{"formula": "a shorted capacitor of polar (Pca21) Hf0.5Zr0.5O2 (001) between RuAl(110) electrodes", "case": "8 cation planes thick, ordered alloy, CsCl-type RuAl strained to fit the film, abrupt single-domain model, polarization counted from cubic fluorite, with 1/2 O removed and 1/2 N added for each outermost cation at its top interface, polarized away from the top interface, at the interface that the polarization points away from", "xc": "r2SCAN+rVV10", "remark": "not checked against measurements", "areal density of contacts from the film's N to the electrode's Ru [per nm²]": 7.6, "shortest length of contacts from the film's N to the electrode's Ru [Å]": 2.00, "mean length of contacts from the film's N to the electrode's Ru [Å]": 2.11, "areal density of contacts from the film's O to the electrode's Ru [per nm²]": 5.0, "shortest length of contacts from the film's O to the electrode's Ru [Å]": 2.22, "mean length of contacts from the film's O to the electrode's Ru [Å]": 2.34}